Calculations on MgMn₃Rh₄ (space group Pmmm, No. 47) with DFT (r2SCAN) yield a volume scaling exponent of the magnetic moment of 0.46 and a bulk modulus of elasticity of 163 GPa. Calculations on Ba₂CrTaO₆ (space group Fm3̄m, No. 225) with r2SCAN+U yield a volume scaling exponent of the magnetic moment of 0.24 and a bulk modulus of elasticity of 173 GPa.